Calculated properties

| formula | space group | case | experiment | functional | remark | result |
|---|---|---|---|---|---|---|
| Hf16N | P-3m1, no. 164 | no spin | - | DFT-r2SCAN | - | calculated bandgap 0.00 eV |
| yttrium monoaluminate | C2/c, no. 15 | - | YAlO3 (perovskite, Pnma): density = 5.37 g/cm³ (single crystal) | DFT-r2SCAN | - | calculated density 5.36 g/cc; decomposition energy ΔEd (compound minus competing phases) 12 meV atom⁻¹ |
| KMn2P3O12 | R-3, no. 148 | - | - | r²SCAN+U | - | surface V_O formation energy -0.21 eV |
| TaLi3Se4 (100) surface | I-43m, no. 217 | - | - | DFT-r2SCAN | - | ionization potential (IP) 5.73 eV |
| Ba2Y2(CN2)5 | C2/m | - | - | DFT-PBEsol | - | K0 65 GPa |
| Ag3Cd2Al3 | P3m1 | - | - | DFT-r2SCAN | - | calculated density 7.37 g/cc; atomization energy per atom 2.67 eV per atom; total DOS at the Fermi energy 0.322 per eV per atom |
| Ni5Te3 (001) surface | Pmmn, no. 59 | slab: large | - | DFT-r2SCAN | - | F adsorption energy (r2SCAN) 0.08 eV |
| Ni2MgO3 | Immm, no. 71 | - | - | r²SCAN+U | - | cell volume per atom 9.2 Å^3/atom |
| AlInP2 | P-4m2, no. 115 | - | - | DFT-HSE06 | - | hole Fermi surface complexity factor (HSE06) 1.2; smallest principal hole effective mass (HSE06) 0.48 m₀; maximum effective mass of holes over all directions with the HSE06 hybrid functional 0.58 m₀; minimum vertical separation between the two highest valence bands near the VBM (HSE06) 0.05 eV; assured HSE06 complexity factor for holes 1.2; assured m*_DOS,h (HSE06) 0.59 m₀ |
| Cu2Li2SiTe4 | Pnma, no. 62 | - | - | DFT-r2SCAN | - | calculated density 5.04 g/cc; decomposition energy ΔEd (compound minus competing phases) 34 meV atom⁻¹; atomization energy per atom 3.20 eV per atom |
| GaF2 | Pnma, no. 62 | - | - | DFT-r2SCAN | - | calculated smallest valence-to-conduction band separation at the same k-point 3.58 eV |
| AlK3O3 | C2/m, no. 12 | - | - | DFT-r2SCAN | - | net magnetic moment μ 0.00 Bohr magnetons per atom |
| TaBa3NaO6 | R-3c, no. 167 | - | - | DFT-r2SCAN | - | K0 93 GPa |
| FeNi2Te4 | C2/m, no. 12 | - | - | DFT-r2SCAN | - | cell volume per atom 21.5 Å^3/atom |
| SrB5C2N2H3 | Pc, no. 7 | - | - | DFT-HSE06 | - | calculated bandgap 3.06 eV |
| HfAg2I2Cl4 | P2/c, no. 13 | - | - | r²SCAN+rVV10 | - | shear modulus of elasticity 7 GPa; Young's modulus 17 GPa |
| AlFe3Ti3Sb3 (112) surface | Imm2, no. 44 | no spin | - | DFT-r2SCAN | may be polar | specific surface energy 1.57 J m⁻² |
| B2 ruthenium monoaluminide (110) surface | Pm-3m, no. 221 | - | - | BEEF-vdW, on RPBE's structures | - | ΔE_ads of H* (DFT, BEEF-vdW) -0.49 eV |
| Y2PtGeH | Amm2 | - | - | DFT-r2SCAN | - | cell volume per atom 18.2 Å^3/atom |
| ZnBiO2F | P4mm, no. 99 | - | - | r²SCAN+rVV10 | - | net magnetic moment μ 0.00 Bohr magnetons per atom |
| HfTl2O3 | P21/m, no. 11 | - | - | DFT-r2SCAN | - | K0 31 GPa |
| Co9Ge2Si (001) surface | Immm, no. 71 | - | - | DFT-r2SCAN | - | workfunction 4.86 eV |
| mattagamite (cobalt ditelluride) | - | (101) facet, slab: large | - | DFT-r2SCAN | - | F adsorption energy (r2SCAN) 0.16 eV |
| Tc3Mo2WRbCsSb3Se3 | P21/m, no. 11 | - | - | DFT-HSE06 | - | calculated smallest valence-to-conduction band separation at the same k-point 0.46 eV |